Computed values

Crystal & Symmetry & System & Method & Remark & Result \\
\hline
bare Co(0001) & - & ordered monolayer of the thiol C4H10S (R-SH → RS* + ½ H2, R = butyl), 5.44 molecules per nm², 2 per cell & optB88-vdW on rev-vdW-DF2 geometries & not checked against measurements; uncertain by about 0.2 μB & change in the ferromagnetic slab's spin moment on coating -0.4 μB per molecule \\
N vacancy with added H near the interface of pseudomorphic Al0.25Ga0.75N on GaN(0001) & - & 1.6 Å into the GaN from interface 1, the Ga face, (0001), of GaN against Al0.25Ga0.75N & HISS & one site in one model; a metastable level in HSE06; its depth differs with its charge; the same calculation in HSE06 missed its lab check & transition level above valence band of GaN (+1/0) 2.52 eV \\
amorphous SiO$_{2}$ surface with an OH density of 4.1 nm⁻² & - & reaction [C11H19O2]* + HfCl4 → Cl* + [C11H19O2]HfCl3 at a full inhibitor layer of 2,2,6,6-tetramethyl-3,5-heptanedione (enol) (bound by Hthd + OH* → C11H19O2* + H2O; 1.4 per nm²), 1.45 nm² cell & HSE06-D3(BJ)//r2SCAN+rVV10 & not checked against measurements; an unconfirmed saddle; one patch of a glass that a learned potential made; the reference layer relaxed to a lower form; the slab has a lower form & transition-state energy (relative to the separated reactants) 1.25 eV; activation barrier (from the adsorbed state) 2.33 eV \\
amorphous TiO$_{2}$ surface with an OH density of 4.1 nm⁻² & - & reaction O-[C4H12NSi]* + MoO2Cl2 → O-MoOCl2(O[C4H12NSi])* at a full inhibitor layer of bis(dimethylamino)dimethylsilane (bound by SiMe2(NMe2)2 + H* → SiC4H12N* + C2H7N; 2.0 per nm²), 1.46 nm² cell & optB88-vdW//r2SCAN+rVV10 & not checked against measurements; one patch of a glass that a learned potential made & transition-state energy (relative to the separated reactants) -0.24 eV; activation barrier (from the adsorbed state) 0.94 eV; reaction energy (from the separated reactants to the adsorbed products) -1.11 eV \\
bare (110) face of molybdenum & - & reaction Mo(NtBu)2(NMe2)2 → Mo(NtBu)2(NMe2)* + NMe2* (Mo(NtBu)2(NMe2)2 = bis(tert-butylimido)bis(dimethylamido)molybdenum) at a full inhibitor layer of pyridine (bound by pyridine → C5H4N* + ½ H2; 4.6 per nm²), less one molecule per cell,, 1.54 nm² cell, gas at 10 Pa & transition-state theory on r2SCAN+rVV10 & not checked against measurements; from a constrained structure, not a true saddle; its electronic state is in doubt; the top may be a constrained point on the way into the layer; with estimated vibrations & Arrhenius activation energy of the reaction from the adsorbed state (250 °C) 2.10 eV; log10 of the prefactor of the reaction from the adsorbed state in s⁻¹ (250 °C) 9.5; log10 of the rate constant of the reaction from the adsorbed state in s⁻¹ (250 °C) -10.8 \\
Ruddlesden-Popper Ba2TiO4 & - & (001) film at 0% biaxial strain, space group I4/mmm & DFT (LDA) & not checked against measurements & strain energy relative to the stress-free cell 0.0 meV per formula unit; mean in-plane stress (positive if tensile) 0.0 GPa \\
gas-phase reaction Mg(OMe)2 + NH3 → Mg(NH2)(OMe) + MeOH & - & - & ωB97M-V//PBE0-D3(BJ) & not checked against measurements; the saddle lies below the separated products; the reactants first form a complex; the barrier from the reactants' complex may be much higher & activation enthalpy at 298 K (one step, from separated reactants) -33.5 kJ/mol; Gibbs energy of activation at 298 K and 1 bar (one step, from separated reactants) 6 kJ/mol; Gibbs energy of activation at 500 K and 1 bar (one step, from separated reactants) 33 kJ/mol; Gibbs energy of activation at 700 K and 1 bar (one step, from separated reactants) 59 kJ/mol \\
reaction IrHF$_{3}$(g) + e⁻ → IrF$_{3}$⁺(g) + H(g) + 2e⁻ & - & - & CCSD(T)//ωB97X-D3(BJ) & not checked against measurements; includes a large, rough spin-orbit shift; a ground state's spin is unsure & thermochemical threshold energy at 0 K 13.32 eV \\
Au adatom on freestanding 1L-MoS$_{2}$ (2H, biaxial strain ε = +4%) & - & - & r2SCAN+rVV10 & such values missed their lab check & transition level above valence band (+1/0) 0.22 eV; transition level below conduction band (+1/0) 0.66 eV; transition level relative to the vacuum level (+1/0) -5.68 eV \\
Sr-Si co-doped wurtzite AlN with 12.5% Sr and 12.5% Si on the cation sites & - & stress-free, one quasi-random Al36Sr6Si6N48 cell & DFT (PBEsol) & - & longitudinal sound speed along c at open circuit 9.37 km/s \\
amorphous form of InGaZnO$_{4}$ & - & Zn atom (bonded to 4 O; 3.59 Å from the defect) at interstitial H (charge -1; as H on metal; nearest metals Zn at 1.6 Å, Ga at 1.9 Å, Zn at 2.7 Å, Zn at 3.0 Å and Zn at 3.6 Å) & DFT (r2SCAN) & such values missed their lab check; a learned potential made the glass; usually not the lowest form at this charge & quadrupole coupling C_Q of ⁶⁷Zn 20.6 MHz; field-gradient asymmetry η 0.63 \\
Ga-substituted polar orthorhombic Hf$_{0.5}$Zr$_{0.5}$O$_{2}$ with Ga on 6.25% of cation sites and 1.56% of the O sites vacant to compensate it & - & (001) film at +2% biaxial strain, one quasi-random Hf15Zr15Ga2O63 cell, single domain, axis 1 the long one and 3 along the polarization as counted from fluorite & DFT (LDA) & not checked against measurements & piezoelectric constant d33,f of a clamped film (along its normal) -5.22 pm/V \\
Si(100)-(2×1):I with one I on each dimer atom & - & etch step (*Si)2(*SiI)SiI + I2(g) → (*Si)2SiI2 + *SiI2 (I2 breaking the Si-Si dimer bond), 1.18 nm² cell & r2SCAN+rVV10 & this method missed its lab check on barriers; a lower path may exist; includes the strain of a crowded layer & activation barrier (from the adsorbed state) 3.21 eV; transition-state energy (relative to the separated reactants) 2.84 eV \\
beta-gallium sesquioxide & - & N-on-O substitution (NO), threefold (two tetrahedral Ga neighbors) O site, charge +1, N relaxed off the site, no free-carrier scattering, averaged over directions & HSE06 (partly with r2SCAN force constants) + T-matrix and Boltzmann transport & the same calculation in r2SCAN missed its lab check on dopants that give free carriers; the defect's scattering is probably a little low & threshold defect concentration (lowering the lattice thermal conductivity at 300 K by 10%) 1.1e+20 cm⁻³ \\
rhombohedral I$_{2}$La$_{2}$Te & R$\bar{3}$m & r2SCAN structure & DFT (PBEsol) & without dispersion, so weakly bound layers or chains may lie too far apart & ballistic conductance per area (across the (0001) plane) 0.0149 ×10¹⁵ S/m²; ballistic conductance per area (across the (10-10) plane) 0.267 ×10¹⁵ S/m²; ballistic conductance per area (across the (11-20) plane) 0.265 ×10¹⁵ S/m²; ballistic conductance per area (across the (10-11) plane) 0.265 ×10¹⁵ S/m² \\
amorphous Al$_{2}$O$_{3}$ surface with an OH density of 7.2 nm⁻² & - & reaction [C5H7O2]* + MoO2Cl2 → Cl* + [C5H7O2]MoO2Cl* at a full inhibitor layer of acetylacetone (enol) (bound by Hacac + OH* → C5H7O2* + H2O; 3.6 per nm²), 1.11 nm² cell & optB88-vdW//r2SCAN+rVV10 & not checked against measurements; from a constrained structure, not a true saddle; one patch of a glass that a learned potential made; the slab has a lower form & transition-state energy (relative to the separated reactants) 0.74 eV; activation barrier (from the adsorbed state) 1.27 eV \\
gaseous NHF2 & - & name: difluoroamine & r2SCAN-D4//ωB97X-D3(BJ) & this method's mean absolute error is over its lab check's limit & vertical ionization energy 11.85 eV \\
the aqueous cleavage of the Si-Si bond of Si(SiH3)F2-SiH3 (a cluster model of silicon) by OH⁻ & - & 3 further explicit waters, etchant at 1 mol/L, associative path & ωB97M-V/SMD//B3LYP-D4 & this method missed its lab check & electronic energy of the reactant complex relative to the separated reactants -40.4 kJ/mol; electronic energy of the first transition state relative to the separated reactants (Si-O forms and 2 H transfers) -28.2 kJ/mol; electronic energy of the first intermediate relative to the separated reactants (adduct) -131.5 kJ/mol; electronic energy of the second transition state relative to the separated reactants (Si-Si breaks) -85.3 kJ/mol; electronic energy of the second intermediate relative to the separated reactants (with the bond broken and a new group on the center) -88.5 kJ/mol; electronic energy of the third transition state relative to the separated reactants (2 H transfers) -66.6 kJ/mol \\
an isolated pair of neutral N and Ni atoms & - & lowest electronic state found, positive if the Ni end is positive & scalar-relativistic r2SCAN & - & dipole moment (0.125 Å apart) -0.87 D; dipole moment (0.15 Å apart) -0.23 D; dipole moment (0.2 Å apart) 0.33 D; dipole moment (0.25 Å apart) 0.15 D; dipole moment (0.3 Å apart) -0.28 D; dipole moment (0.35 Å apart) -0.81 D \\
diffusion of the Al self-interstitial along the coincidence interface of Al-terminated θ-CuAl2(001) with O-terminated α-quartz SiO2(0001) & - & matched at 3:5 surface cells, rotated by 15°, SiO2 strained by 3.5% and -0.4% & DFT (r2SCAN) & this method missed its lab check; an idealized interface; may depend on the cell's width & migration barrier (along [010]) 0.98 eV; migration barrier (along [-100]) 0.98 eV \\
fluorine substituting for oxygen in amorphous indium gallium zinc oxide (In:Ga:Zn = 2:1:2) & - & at an O site originally bonded to Zn at 2.03 Å, Zn at 2.08 Å, In at 2.11 Å, In at 2.25 Å, Fermi level at the conduction band minimum, against ½F2 and ½O2 & DFT (r2SCAN) & a learned potential made the glass; not checked against measurements; one site in one model; in a larger cell the conduction band may take its electrons & formation energy (charge -1) 0.40 eV \\
H$_{2}$O adsorbate on dimerized Si$_{0.5}$Ge$_{0.5}$(100), 2×1 reconstruction, every dimer atom carrying exactly one Cl & - & coverage 0.82 per nm², intact & RPA@PBEsol//r2SCAN+rVV10 & not checked against measurements; one random arrangement of the alloy & adsorption energy (negative if bound) -0.35 eV \\
a Si dangling bond (backed by three C) near the interface of Al2O3 on 4H-SiC(0001) & - & 0.9 Å into the 4H-SiC from interface 1, the Si face, (0001), of 4H-SiC against Al2O3, total charge +1, reaction: among the atoms of Si-H + H in a bond of the channel, a step that breaks C-H, Si-H and Al-O and forms O-H & DFT (r2SCAN) & one path at one site in one model; not checked against measurements & reaction energy (final less initial state) -1.50 eV \\
the gas-phase dissociative ionization e⁻ + SiCl2(NEtMe) → SiCl2⁺ + NEtMe + 2 e⁻ & - & - & CCSD(T)//ωB97X-D3(BJ) & not checked against measurements & thermochemical threshold energy at 0 K 11.90 eV \\
Mo_4 cluster on the clean Ta-terminated θ-TaN(0001) surface & - & lowest heaped or upright form & DFT (PBEsol) & - & shortest Mo-Mo distance within the cluster 2.30 Å; shortest distance to a surface Ta atom 2.67 Å; net Bader charge on the cluster -0.64 e; net Hirshfeld spin moment on the cluster 0.0 μB; adhesion energy against the free cluster frozen in this shape (positive if bound) 14.83 eV \\
pseudomorphic Pt film on Hf(0001) & - & - & rev-vdW-DF2 & the same calculation in r2SCAN+rVV10 missed its lab check on wetting & energy per atom to add monolayer 1 from the unstrained bulk metal (negative if it wets) -1.29 eV; energy per atom to add monolayer 2 from the unstrained bulk metal 0.93 eV; energy per atom to add monolayer 3 from the unstrained bulk metal 0.44 eV; change in surface energy from the first monolayer, against the bulk metal -2.36 J/m²; energy per atom to bury the first monolayer under the substrate's top layer 0.21 eV \\
low-k organosilicate glass (SiCOH) with a 1:3 CH3:Si ratio (Si$_{30}$C$_{10}$O$_{55}$H$_{30}$ supercell) & - & one triplet O2 molecule, at one cell's lowest site, centred 2.75 Å from the nearest atom of the undisturbed glass, closest contact O to H 2.55 Å & rev-vdW-DF2 on r2SCAN+rVV10 geometries & not checked against measurements; the glass is a bond-switching model; the search can miss sites where the gas takes an electron or reacts & solution energy (from the free gas, negative if bound) -0.21 eV \\
wz-AlN with a cation-site Cr concentration of 33.3% & - & stress-free, one quasi-random Al32Cr16N48 cell, lowest unconstrained path found for polarization reversal in 48 formula units & r2SCAN+rVV10 & the saddle is unconfirmed; an electronic state is unsure & volume per cation site (at the transition state) 21.50 Å³; c/a ratio (at the transition state) 1.508 \\
tetragonal HfSiO$_{4}$ (hafnium(IV) silicate) & I4$_{1}$/amd & vacancy–H complex (v$_\text{Si}$–H$_\text{i}$), in its lowest form at each charge & DFT (r2SCAN) & not checked against measurements & lowest principal value of the elastic dipole (positive if it expands the crystal) (charge -3, Fermi level at the valence band top) 10.6 eV; middle principal value of the elastic dipole (positive if it expands the crystal) (charge -3, Fermi level at the valence band top) 11.7 eV; highest principal value of the elastic dipole (positive if it expands the crystal) (charge -3, Fermi level at the valence band top) 19.8 eV \\
wurtzite zinc monoxide & P6$_{3}$mc & C-on-O substitution (CO), neutral, 2 unpaired electrons, 1e20 defects/cm³ & PBEsol (partly with r2SCAN force constants) + T-matrix and Boltzmann transport & the same calculation in r2SCAN missed its lab check; leaves out scattering by the defect's spin or reorientation; the change in the bonds probably reaches beyond the atoms calculated; from a small supercell, whose images affect the defect strongly; the longest shear waves are probably too slow & mean phonon-defect scattering rate (0.5 THz) 0.075 ns⁻¹; mean phonon-defect scattering rate (1 THz) 0.92 ns⁻¹ \\
tetragonal Cu$_{4}$Nb$_{5}$Si$_{4}$ & I4/m & r2SCAN structure & LAK + Boltzmann transport with a constant relaxation time & the same calculation in r2SCAN missed its lab check on Hall coefficients for a constant mean free path & ordinary weak-field Hall coefficient at 295 K (negative if electron-like) (field along a) 1.28 ×10⁻¹⁰ m³/C; ordinary weak-field Hall coefficient at 295 K (negative if electron-like) (field along c) -11.6 ×10⁻¹⁰ m³/C; ordinary weak-field Hall coefficient at 295 K (negative if electron-like) (averaged over directions) -3.00 ×10⁻¹⁰ m³/C \\
gas-phase dissociative ionization e⁻ + GeH2(tBu) → GeH(tBu)⁺ + H + 2 e⁻ & - & - & ωB97M-V//ωB97X-D3(BJ) & not checked against measurements & thermochemical threshold energy at 0 K 10.11 eV \\